Computed values

Calculations on tetragonal Mg14 Ni1 O16 Zn1 in P4/mmm, tetragonal with r2SCAN+U and HSE06 yield a clamped-ion dielectric permittivity ε(∞) of 3.17, an ionic dielectric constant of 7.16, a RI of 1.78, a birefringence Δn of 0.015, a normal-incidence reflectivity from ε∞ of 0.079 and an electronic contribution to the polarizability of 29.8 Å³ per formula unit.

Calculations on mobile electrons in hexagonal As1 In1 O1 Sr1 in P63mc, hexagonal with HSE06 + spin-orbit coupling yield a maximum power factor per unit relaxation time (PF/τ) for Seebeck magnitudes ≥ 100 μV/K at 600 K of 4.7 ×10¹⁰ W/(m K² s) and a maximum power factor per unit relaxation time (PF/τ) for Seebeck magnitudes ≥ 100 μV/K at 900 K of 10 ×10¹⁰ W/(m K² s).